{"formula": "Ca2 O3 Sr1", "sg": "P-3m1, No. 164", "xc": "HSE06", "net magnetization [μ_B/atom]": 0.0}
{"formula": "Hg2CdSe3", "sg": "Imm2", "case": "temperature: 300", "xc": "HSE06", "largest principal value of the lattice thermal conductivity tensor at 300 K (HSE06, phonon BTE) [W/m-K]": 1.15, "average isotopically pure lattice thermal conductivity at 300 K (BTE, HSE06) [W/m-K]": 1.10, "four-phonon scattering fraction for heat-carrying phonons at 300 K (BTE, HSE06) [%]": 37.0, "phonon mean free path at which the normalized cumulative κ_L reaches 0.5 (BTE with HSE06, T = 300 K) [nm]": 35.9, "lattice thermal conductivity κ_a at 300 K (Boltzmann transport, HSE06 hybrid functional) [W/m-K]": 1.15, "lattice thermal conductivity along the b axis at 300 K from the Boltzmann transport equation with HSE06 [W/m-K]": 1.03}
{"formula": "Al2 Cu2 S3 Se1", "sg": "C2, No. 5", "xc": "r2SCAN", "mean atomic volume [Å³ per atom]": 19}
{"formula": "B2 Ga1 Nb5", "sg": "I4/mcm, No. 140", "case": "(100) surface plane", "xc": "r2SCAN", "surface energy γ [J/m^2]": 2.8}